formula, symmetry, case, method, result
orthorhombic Mg3GaSn4, Pmmm, "neutral interstitial H atom, 32-atom simulation cell", SCAN+rVV10, mean density of states in a window of roughly ±0.4 eV centred on E_F 0.395 states/eV per atom
orthorhombic GeSbTe, Pnna, "freestanding sheet, thickness of 2 layers", DFT (r2SCAN), ionization potential (IP) 5.19 eV